formula; space group; system; theory; remark; interstitial N–vacancy binding energy without zero-point correction (positive = attractive) [eV]; Eb(N–vacancy) for interstitial N (positive = bound, incl. r²SCAN ZPE) [eV]
tungsten carbide; No. 187; N bound to the W vacancy, 5 W and 1 C around the N atom, C of the host moved out of lattice position; PBEsol on rescaled r²SCAN geometries; not checked against measurements; 4.61; 4.67
niobium trialuminide; No. 139; N bound to the Al vacancy, lowest-energy Al site, N coordinated by 3 Al and 2 Nb; PBEsol on rescaled r²SCAN geometries; not checked against measurements; 1.31; 1.31